[r²SCAN on HSE06 geometries] 4H-SiC (P63mc), mercury substituting for silicon (Hg_Si), 4H polytype, charge +1, spin 3/2, on the hexagonal site of Si, about C3v symmetry, nucleus: C with 4 Si at 1.88 to 1.89 Å, 2.88 Å from the atom with the most spin, mean of 6 alike (remark: in a test radical the isotropic part was over 25% off the all-electron value): ¹³C isotropic hyperfine parameter a_iso = 4.53 MHz, anisotropic ¹³C HFC A_aniso (A∥ = A_iso + 2A_aniso) = 1.65 MHz
[DD-PBE0 on HSE06 geometries] C (Fd-3m), Ge on C's site next to Mg on C's site, charge -1, spin 1/2, about Cs symmetry, nucleus: C with 4 C at 1.49 to 1.58 Å, 2.24 Å from the atom with the most spin, mean of 2 alike: ¹³C isotropic hyperfine parameter a_iso = 35.6 MHz, anisotropic ¹³C HFC A_aniso (A∥ = A_iso + 2A_aniso) = 1.52 MHz, integrated spin magnetization in the atom's Voronoi volume = 0.019 electrons
[HSE] α-Al2O3 (R-3c), C on Al's site next to Y on Al's site, charge 0, spin 1/2, about C1 symmetry, nucleus: C with 3 O at 1.38 to 1.39 Å, part of the defect and with the most spin: ¹³C isotropic hyperfine parameter a_iso = 395 MHz, anisotropic ¹³C HFC A_aniso (A∥ = A_iso + 2A_aniso) = 78.4 MHz, integrated spin magnetization in the atom's Voronoi volume = 0.662 electrons, local s-channel spin population (PAW-sphere projection) = 0.064 electrons, p contribution to the site's PAW-sphere spin magnetisation = 0.388 electrons